Simulation summary

- rhombohedral LiCu₃O₂ (R3̄m): PBEsol elastic stiffness constant C33 112.9 GPa, elastic stiffness constant C44 9.50 GPa, Hill-averaged Poisson ratio 0.456, longitudinal sound speed in the polycrystalline material 4.580 km s⁻¹, polycrystalline transverse sound velocity 1.299 km s⁻¹, Debye temperature (elastic) 190.4 K